Calculated properties

| Formula | Space group | Case | Method | Surface energy per unit area [J m⁻²] |
|---|---|---|---|---|
| Sc2Os3Al | P63/mmc | (10-11) surface | DFT-r2SCAN | 2.23 |